Calculated properties

Calculations on the reaction Hf(MeCp)2Me(OMe) → Hf(MeCp)2(OMe)* + Me* (Hf(MeCp)2Me(OMe) = methoxo(methyl)bis(methylcyclopentadienyl)hafnium) on pristine amorphous HfO2 (1.19 nm² cell, gas at 10 Pa) with transition-state theory on HSE06-D3(BJ)//r²SCAN+rVV10 (remark: r2SCAN+rVV10 missed its lab check on sticking probabilities; crowded by its periodic images; no saddle was found; one patch of a glass that a learned potential made; the adsorbed molecule has a nearly broken bond) yield a lg(r_f / s⁻¹) per site, reverse reaction excluded, T = 250 °C of 4.1. Calculations on the reaction [C5HF6O2]* + Mo(CO)6 → [C5HF6O2]Mo(CO)5* + CO at a full inhibitor layer of hexafluoroacetylacetone (enol) (bound by Hhfac → C5HO2F6* + ½ H2; 2.8 per nm²) on TiN (100), bare (1.78 nm² cell, gas at 10 Pa) with transition-state theory on optB88-vdW//r²SCAN+rVV10 (remark: not checked against measurements; from a constrained structure, not a true saddle; its electronic state is in doubt; with estimated vibrations) yield an Arrhenius activation energy of the surface reaction starting from the adsorbed state at 250 °C of 4.97 eV and a lg(k/s⁻¹) for the reaction starting from the adsorbed state, 250 °C of -37.3. Calculations on the reaction Mo(PhEt)2 → Mo(PhEt)* + PhEt (Mo(PhEt)2 = bis(ethylbenzene)molybdenum) on pristine amorphous Al2O3 (1.11 nm² cell) with rev-vdW-DF2//r²SCAN+rVV10 (remark: not checked against measurements; one patch of a glass that a learned potential made) yield an overall reaction energy, separated reactants to separated products of 0.08 eV. Calculations on the reaction Ru(EtCp)2 → C14H17Ru* + H* (by C-H scission; Ru(EtCp)2 = bis(ethylcyclopentadienyl)ruthenium) at a full inhibitor layer of butanethiol (bound by BuSH → C4H9S* + ½ H2; 7.0 per nm²) on Rh(111) (clean surface) (0.99 nm² cell, gas at 10 Pa) with transition-state theory on optB88-vdW//r²SCAN+rVV10 (remark: not checked against measurements; a surface atom is drawn up, over an unknown barrier; from a constrained structure, not a true saddle; its electronic state is in doubt; r2SCAN+rVV10's magnetism here may be an artefact; with estimated vibrations) yield a lg(k/s⁻¹) for the reaction starting from the adsorbed state, 250 °C of -35.5. With transition-state theory on r²SCAN+rVV10, we obtain for the reaction O-H* + MoO2Cl2 → O-MoO2Cl* + HCl at a full inhibitor layer of acetylacetone (enol) (bound by Hacac + OH* → C5H7O2* + H2O; 2.8 per nm²) on wurtzite CoO(0001) with 5.7 bridging OH per nm² (a model of cobalt's native oxide) (1.40 nm² cell, gas at 10 Pa) (remark: not checked against measurements; from a constrained structure, not a true saddle; the top may be a constrained point on the way into the layer; the true top may be higher; with estimated vibrations) an Arrhenius activation energy of the surface reaction starting from the adsorbed state at 400 °C of 1.74 eV, a lg(k/s⁻¹) for the reaction starting from the adsorbed state, 400 °C of -0.6 and a log10 of the reaction probability per surface collision at 400 °C of -0.2. Calculations on the reaction O-[C3H9Si]* + HfCl4 → O-HfCl3* + [C3H9Si]Cl at a full inhibitor layer of (dimethylamino)trimethylsilane (bound by SiMe3(NMe2) → SiC3H9* + C2H6N*; 0.7 per nm²) on dehydrated amorphous SiO2 with 1.4 free OH groups per nm² and strained, exposed Si atoms (1.45 nm² cell) with r²SCAN+rVV10 (remark: one patch of a glass that a learned potential made; the slab has a lower form) yield a transition-state Si–Cl distance (reacting atoms) of 2.68 Å, a transition-state Hf–O distance (reacting atoms) of 2.10 Å, a transition-state Si–O distance (reacting atoms) of 2.19 Å and a transition-state Hf–Cl distance (reacting atoms) of 2.50 Å. Calculations on the reaction Ru(tmm)(CO)3 → C7H5O3Ru* + H* (by C-H scission, on the surface's metal atoms; Ru(tmm)(CO)3 = tricarbonyl(trimethylenemethane)ruthenium) on W(110) surface covered by half a monolayer of oxygen on triply coordinated sites in a (2×1) pattern (1.13 nm² cell) with r²SCAN+rVV10 (remark: not checked against measurements) yield a reaction energy with the products still adsorbed, referenced to the separated reactants of -1.25 eV. Calculations on the reaction Ru(EtCp)2 → C14H17Ru* + H* (by C-H scission; Ru(EtCp)2 = bis(ethylcyclopentadienyl)ruthenium) at a full inhibitor layer of isopropanol (bound by iPrOH → C3H7O* + ½ H2; 3.4 per nm²), less one molecule per cell, on Cu(111) (clean surface) (1.48 nm² cell) with r²SCAN+rVV10 (remark: the inhibitors move aside, over an unknown barrier) yield a transition-state C–H distance (reacting atoms) of 1.67 Å, a transition-state H–Cu distance (reacting atoms) of 1.64 Å and a transition-state C–Cu distance (reacting atoms) of 2.00 Å. With transition-state theory on r²SCAN+rVV10 (no better than guessing on published processes), we obtain for the initial uptake of tetraisopropoxohafnium with no inhibitor on bare cubic TaN(100), distorted versus amorphous SiO2 with 4.1 OH per nm² (precursor at 10 Pa) (remark: this method missed its lab check on sticking probabilities; first steps on ideal surfaces, not a film's selectivity; one patch of a glass that a learned potential made; the slab has a lower form; this approach missed its lab check on selectivity; uptake on TaN(100) may be too high) a log₁₀ of the uptake-rate ratio of TaN(100) to SiO2 at 150 °C of 0.0, a log₁₀ of the uptake-rate ratio of TaN(100) to SiO2 at 250 °C of 0.0 and a log₁₀ of the uptake-rate ratio of TaN(100) to SiO2 at 350 °C of 0.0. Calculations on the initial uptake of WF6 with no inhibitor on clean W(110) vs. a-Si3N4 bearing 4.3 NH2/nm² and 4.3 NH/nm² (precursor at 10 Pa) with transition-state theory on rev-vdW-DF2//r²SCAN+rVV10 (no better than guessing on published processes) (remark: this method missed its lab check on sticking probabilities; first steps on ideal surfaces, not a film's selectivity; one patch of a glass that a learned potential made; the slab has a lower form; this approach missed its lab check on selectivity) yield a log10 of the relative uptake rate on W(110) versus Si3N4 at 250 °C of 0.7, a log10 of the relative uptake rate on W(110) versus Si3N4 at 400 °C of 1.2 and a log10 of the relative uptake rate on W(110) versus Si3N4 at 550 °C of 1.4. With r²SCAN+rVV10, we obtain for the reaction CoCp2 → Co(C5H5)* + C5H5* (CoCp2 = bis(cyclopentadienyl)cobalt) at a full inhibitor layer of acetic acid (bound by AcOH → C2H3O2* + ½ H2; 6.8 per nm²), less one molecule per cell, on bare Co(0001) (1.47 nm² cell) (remark: not checked against measurements; a structure isn't fully relaxed; from a constrained structure, not a true saddle; the inhibitors move aside, over an unknown barrier) an apparent barrier (transition state vs. separated reactants) of 3.47 eV and an inhibitor-induced shift in transition-state energy (inhibited minus uninhibited surface, each at its best site) of 4.65 eV. With transition-state theory on HSE06-D3(BJ)//r²SCAN+rVV10, we obtain for bis(ethylcyclopentadienyl)ruthenium adsorbed on a full inhibitor layer of phenol (bound by phenol → C6H5O* + H*; 1.7 per nm²) on amorphous Si3N4 with surface densities of 4.3 NH2 and 4.3 NH per nm² (1.16 nm² cell) (remark: not checked against measurements; one patch of a glass that a learned potential made; the slab has a lower form; with estimated vibrations) a k_B T² d ln k_des/dT for molecular desorption at 250 °C of 1.09 eV, a 150 °C rate constant for desorption as the intact molecule, as log10(k/s⁻¹) of 5.3, a 250 °C rate constant for desorption as the intact molecule, as log10(k/s⁻¹) of 7.8 and a 350 °C rate constant for desorption as the intact molecule, as log10(k/s⁻¹) of 9.4. With transition-state theory on r²SCAN+rVV10, we obtain for Si2H6 adsorbed on H-passivated Ge(100)-2×1 with each dimer atom bonded to one H (1.28 nm² cell, gas at 10 Pa) (remark: not checked against measurements) a log10 of the equilibrium fractional coverage of the molecular (non-dissociated) precursor state at 250 °C, ignoring its reactions of -8.5. Calculations on the reaction O-[C5H13O2Si]* + MoCl5 → O-MoCl4* + [C5H13O2Si]Cl at a full inhibitor layer of trimethoxy(propyl)silane (bound by Si(nPr)(OMe)3 + H* → SiC5H13O2* + CH4O; 1.6 per nm²) on amorphous Ta2O5 with 4.7 OH per nm² (1.27 nm² cell) with r²SCAN+rVV10 (remark: not checked against measurements; one patch of a glass that a learned potential made; the slab has a lower form) yield a reaction energy with the products still adsorbed, referenced to the separated reactants of -0.69 eV and an overall reaction energy, separated reactants to separated products of -0.19 eV. With transition-state theory on r²SCAN+rVV10, we obtain for tetrakis(dimethylamido)hafnium adsorbed on a full inhibitor layer of 3-hexyne (bound by hexyne → C6H9* + ½ H2; 3.2 per nm²), less one molecule per cell, on bare cubic TaN(100), distorted (1.54 nm² cell) (remark: not checked against measurements; its electronic state is in doubt; the ideal slab's distortion is peculiar to this cell; with estimated vibrations) a k_B T² d ln k_des/dT for molecular desorption at 250 °C of 1.00 eV, a log10 of the pre-exponential factor for molecular desorption in s⁻¹ at 250 °C of 19.1, a 150 °C rate constant for desorption as the intact molecule, as log10(k/s⁻¹) of 7.2, a 250 °C rate constant for desorption as the intact molecule, as log10(k/s⁻¹) of 9.5 and a 350 °C rate constant for desorption as the intact molecule, as log10(k/s⁻¹) of 11.0. Calculations on the reaction C2H5O* + H2O → EtOH + OH* at a full inhibitor layer of ethanol (bound by EtOH + OH* → C2H5O* + H2O; 5.6 per nm²) on OH-covered Cu2O(100) (5.6 bridging OH per nm²), a model for native Cu oxide (1.43 nm² cell) with r²SCAN+rVV10 yield a H–O separation at the saddle point for the bond that forms of 1.45 Å, an O–Cu separation at the saddle point for the bond that forms of 2.14 Å, a d_TS(O–H) of the bond cleaved in the reaction of 1.04 Å, an O-Cu interatomic distance at the TS geometry (shorter of two bonds broken in the reaction) of 1.84 Å, an oxygen–copper distance in the transition state for the longer of the two such bonds broken in the reaction of 2.23 Å and a minimum possible magnitude of the transition state's imaginary frequency of 106 1/cm. Calculations on the reaction AlCl3 → AlCl3* (between the inhibitors) at a full inhibitor layer of butanethiol (bound by BuSH → C4H9S* + ½ H2; 5.9 per nm²), less one molecule per cell, on Mo(110) (clean surface) (1.54 nm² cell) with r²SCAN+rVV10 (remark: not checked against measurements; the top may be a constrained point on the way into the layer) yield an apparent barrier (transition state vs. separated reactants) of -0.08 eV and an activation barrier from the adsorbed state of 0.42 eV. With r²SCAN+rVV10, we obtain for the reaction HfCp(NMe2)3 → Hf(C5H5)(NMe2)2* + NMe2* (HfCp(NMe2)3 = (cyclopentadienyl)tris(dimethylamido)hafnium) at a full inhibitor layer of butyl(dimethylamino)dimethylsilane (bound by SiMe2(nBu)(NMe2) → SiC8H20N* + ½ H2; 1.9 per nm²) on Ru(0001) (clean surface) (1.57 nm² cell) (remark: the inhibitors move aside, over an unknown barrier) a transition-state Hf–N distance (reacting atoms) of 3.38 Å and a transition-state N–Ru distance (reacting atoms) of 2.18 Å. With optB88-vdW//r²SCAN+rVV10, we obtain for the reaction C4H7O* + H2O → butanal + OH* at a full inhibitor layer of butanal (bound by butanal → C4H7O* + ½ H2; 5.4 per nm²) on Pt(111) (clean surface) (1.67 nm² cell) (remark: r2SCAN+rVV10 missed its lab check on layers' densities and losses; other bonds change too) an overall reaction energy, separated reactants to separated products of 1.92 eV and a product desorption energy of 1.04 eV. Calculations on the reaction Ru(tmm)(CO)3 → Ru(tmm)(CO)2* + CO (Ru(tmm)(CO)3 = tricarbonyl(trimethylenemethane)ruthenium) on 4H-SiC(0001), with one H on each top Si atom (0.98 nm² cell, gas at 10 Pa) with transition-state theory on ωB97M-V//r²SCAN+rVV10 (remark: r2SCAN+rVV10 missed its lab check on sticking probabilities; on the hexagonally stacked one of this polytype's two terraces) yield an Arrhenius activation energy of the surface reaction starting from the adsorbed state at 250 °C of 2.06 eV, a lg(k/s⁻¹) for the reaction starting from the adsorbed state, 250 °C of -5.8, a log k_b (base 10, backward reaction, s⁻¹) at 250 °C of 1.8 and a log10 of the reaction probability per surface collision at 250 °C of -19.5. With HSE06-D3(BJ)//r²SCAN+rVV10, we obtain for the reaction O-[C3H9Si]* + MoCl5 → O-MoCl4* + [C3H9Si]Cl at a full inhibitor layer of (dimethylamino)trimethylsilane (bound by SiMe3(NMe2) + H* → SiC3H9* + C2H7N; 3.3 per nm²) on OH/H-terminated Si0.5Ge0.5(100) (Si-OH and Ge-H on every dimer, alternating from side to side along the row) (1.22 nm² cell) (remark: not checked against measurements; one random arrangement of the alloy) an overall reaction energy, separated reactants to separated products of -0.80 eV. Calculations on the reaction Mo(cht)(CO)3 → Mo(cht)(CO)2* + CO (Mo(cht)(CO)3 = tricarbonyl(cycloheptatriene)molybdenum) on hydroxylated (-111) surface of monoclinic ZrO2, with 4.5 bridging OH groups per nm² (1.33 nm² cell, gas at 10 Pa) with transition-state theory on r²SCAN+rVV10 (remark: this method missed its lab check on sticking probabilities; a lower, reacted state exists; the saddle may be that of another motion; with estimated vibrations) yield a log k_b (base 10, backward reaction, s⁻¹) at 250 °C of 1.6 and a log10 of the reaction probability per surface collision at 250 °C of -14.6. Calculations on bis(ethylcyclopentadienyl)ruthenium adsorbed on a full inhibitor layer of bis(dimethylamino)dimethylsilane (bound by SiMe2(NMe2)2 + H* → SiC4H12N* + C2H7N; 2.0 per nm²), less one molecule per cell, on a-MoO3 surface (4.1 OH nm⁻²) representing the native oxide of molybdenum (1.46 nm² cell) with rev-vdW-DF2//r²SCAN+rVV10 (remark: not checked against measurements; one patch of a glass that a learned potential made; the adsorbed precursor is ionized, so this holds only at about one per cell) yield a molecular E_ads, negative for exothermic adsorption of -0.87 eV.